Calculated properties

a film of Rb<sub>2</sub>S (111) on ZnV<sub>2</sub>O<sub>6</sub> (201) was studied in r2SCAN+rVV10, where its interfacial work of separation equals 0.42 J/m^2, its minimum interfacial distance equals 2.77 Å and its interface dipole equals -3.39 eV.
Within r2SCAN+rVV10, a film of Zr<sub>3</sub>O (0001) on ZrMo<sub>2</sub> (111) is found to have an interfacial work of separation of 5.68 J/m^2, a minimum interfacial distance of 2.90 Å and a contact potential difference V<sub>CPD</sub> of -0.22 eV.